Simulation summary

orthorhombic In4P2AsSb (No. 25)
functional: PBE+D4
volume: 28.8 A^3/atom